First-principles data

Q: What does DFT (PBEsol) give for IrPt3Ni4Si8 in Pm, monoclinic (under uniaxial strain of +1.6% in the [100] direction, other dimensions fixed)?
A: The calculated energy gap is 0.00 eV.

Q: What does HSE06@PBE give for Ba2HfPbO6 in P4/mmm, tetragonal (+0.75% isotropic strain within the (001) plane) (remark: doubtful: the step to a band edge, which was taken from another method's bands, may not hold here)?
A: The calculated energy gap is 1.95 eV.